Calculated properties

HfZr3CN3 (R3m), neutral C interstitial, 32-atom cell
functional: r2SCAN meta-GGA
maximum host-atom displacement: 0.350 Å

AgGa2 (P4/mmm, No. 123), neutral H at an interstitial site (H_i), cell size N_atoms = 24
functional: GGA-PBE
maximum host-atom displacement: 0.309 Å

rock-salt CaTe (Fm-3m), neutral Cu interstitial, 32-atom cell
functional: GGA-PBE
maximum host-atom displacement: 0.203 Å

PdAl2 (Fm-3m, No. 225), neutral N at an interstitial site (N_i), cell size N_atoms = 48
functional: r2SCAN meta-GGA
maximum host-atom displacement: 0.512 Å

2H-silver gallium oxide, neutral interstitial Ga (Ga_i), cell size N_atoms = 32
functional: GGA-PBE
maximum host-atom displacement: 1.410 Å

cubic Laves phase HfZn2, neutral B at an interstitial site (B_i), cell size N_atoms = 24
functional: r2SCAN meta-GGA
maximum host-atom displacement: 0.556 Å

ZnSnAsP (Cc, No. 9), neutral O at an interstitial site (O_i), cell size N_atoms = 32
functional: r2SCAN meta-GGA
maximum host-atom displacement: 0.537 Å

LaMg4Si3 (P4/mmm, No. 123), neutral missing Si atom (VSi) (9-fold site), cell size N_atoms = 32
functional: GGA-PBEsol
maximum host-atom displacement: 0.328 Å

MoAl12 (Im-3, No. 204), neutral B at an interstitial site (B_i), cell size N_atoms = 26
functional: GGA-PBE
maximum host-atom displacement: 0.218 Å

Hf4TaS6Te4 (P-3m1, No. 164), neutral interstitial S (S_i), cell size N_atoms = 45
functional: r2SCAN+D3(BJ)
maximum host-atom displacement: 0.360 Å

silicon, neutral O at an interstitial site (O_i), cell size N_atoms = 32
functional: GGA-PBE
maximum host-atom displacement: 0.414 Å

RbLaO2 (R-3m), neutral O interstitial, 28-atom cell
functional: GGA-PBE
maximum host-atom displacement: 0.487 Å

Sn9Si3O16 (C222, No. 21), neutral missing O atom (VO) (site 5 of 6), cell size N_atoms = 28
functional: r2SCAN meta-GGA
maximum host-atom displacement: 0.378 Å

WSeTe (P63mc, No. 186), neutral Cu at an interstitial site (Cu_i), cell size N_atoms = 24
functional: rVV10
maximum host-atom displacement: 0.138 Å

gallium(III) nitride, neutral interstitial Ga (Ga_i), cell size N_atoms = 36
functional: GGA-PBEsol
maximum host-atom displacement: 0.879 Å

rock-salt hafnium mononitride, neutral C at an interstitial site (C_i), cell size N_atoms = 32
functional: GGA-PBEsol
maximum host-atom displacement: 1.402 Å

Zn3CS (R32), neutral C interstitial, 30-atom cell
functional: GGA-PBE
maximum host-atom displacement: 1.571 Å

MgHf2N3I (P4/mmm, No. 123), neutral interstitial N (N_i), cell size N_atoms = 28
functional: r2SCAN meta-GGA
maximum host-atom displacement: 0.457 Å

RbW2O6 (Fm-3m, No. 225), neutral interstitial W (W_i), cell size N_atoms = 36
functional: GGA-PBEsol
maximum host-atom displacement: 0.151 Å

stishovite (SiO2) (P42/mnm), neutral O interstitial, under -3.6% of biaxial strain in the (001) plane, 24-atom cell
functional: GGA-PBE
maximum host-atom displacement: 0.679 Å

willemite-II silicon nitride (I-43d, No. 220), neutral Li at an interstitial site (Li_i), cell size N_atoms = 28
functional: GGA-PBEsol
maximum host-atom displacement: 0.304 Å

HfZr3O8 (Pmm2), neutral O vacancy (site 2 of 6), 24-atom cell
functional: GGA-PBE
maximum host-atom displacement: 0.107 Å

cubic scandium mononitride, neutral interstitial N (N_i), cell size N_atoms = 54
functional: GGA-PBEsol
maximum host-atom displacement: 0.609 Å

Al2NP (R3m, No. 160), neutral antisite P on the Al sublattice (PAl) (4-fold site), cell size N_atoms = 28
functional: GGA-PBEsol
maximum host-atom displacement: 0.214 Å

aluminium sulphide (R-3c, No. 167), neutral H at an interstitial site (H_i), cell size N_atoms = 40
functional: GGA-PBEsol
maximum host-atom displacement: 0.175 Å

SnGe3Si8 (P1, No. 1), neutral O at an interstitial site (O_i), cell size N_atoms = 24
functional: r2SCAN meta-GGA
maximum host-atom displacement: 0.377 Å

HfWO4 (P4/mmm), neutral Cu interstitial, 24-atom cell
functional: GGA-PBE
maximum host-atom displacement: 0.163 Å

Ga3V3N8 (Pm, No. 6), neutral H at an interstitial site (H_i), cell size N_atoms = 28
functional: GGA-PBEsol
maximum host-atom displacement: 0.530 Å

hcp copper, neutral interstitial Cu (Cu_i), cell size N_atoms = 36
functional: GGA-PBEsol
maximum host-atom displacement: 1.203 Å

calcium sulphide (I4/mmm, No. 139), neutral H at an interstitial site (H_i), -1.5% biaxial strain in the (001) plane, 32-atom supercell
functional: GGA-PBE
maximum host-atom displacement: 0.069 Å

HfZn2Ge (P4/mmm), neutral C interstitial, 32-atom cell
functional: GGA-PBEsol
maximum host-atom displacement: 0.095 Å

Mg3ZnS2Te2 (Cmm2, No. 35), neutral interstitial S (S_i), cell size N_atoms = 32
functional: GGA-PBEsol
maximum host-atom displacement: 1.910 Å